Within PET-OMat-S+D3(BJ) (machine-learned potential), In4TeSeS2 in P3m1 (P3m1 order with 0% unlike pairs) is found to have a total energy with respect to the P3m1 configuration with 12% unlike-atom pairs of -0.150 meV per atom.

A sheet of PbSnO2 (-0.75% uniaxial strain along a shortest lattice vector) was studied in r2SCAN, where its strain energy E_s equals 0.020 meV per atom and its σ_2D (uniaxial, tensile positive) equals -0.012 N/m.

Within PBE, Mn₂CoAgSb₂ in #160 is found to have a volume per atom of 19.1 Å³ per atom.

Within LDA, Sc₄In₃N₇ in #166 (R3̄m-ordered, unlike-pair fraction 14%) is found to have a theoretical band gap E_g of 0.43 eV.

InBN₂ in #187 was studied in rev-vdW-DF2, where its electronic density of states near the Fermi level (within about 0.4 eV) equals 0.306 states/eV per atom.

Al4AsP3 in P-43m (-0.75% biaxial strain in the (111) plane) was studied in PBEsol, where its a equals 5.507 Å, its crystal density equals 2.742 g cm⁻³, its average nearest-neighbour interatomic distance equals 2.376 Å, its shortest As–neighbor distance in the first coordination shell equals 2.424 Å, its maximum distance from As to its first-shell neighbors equals 2.433 Å and its strain perpendicular to the (111) plane equals 0.430 %.

SnGe₉ in #160 was studied in MACE-MPA-0 (machine-learned potential) (remark: without LO-TO splitting), where its highest optical phonon frequency at Γ equals 266 1/cm.

Within PBE, orthorhombic tridymite (SiO₂) in #20 (-2.4% equibiaxial strain in (001)) is found to have a maximum distance from Si to its first-shell neighbors of 1.627 Å and a strain perpendicular to the (001) plane of 0.173 %.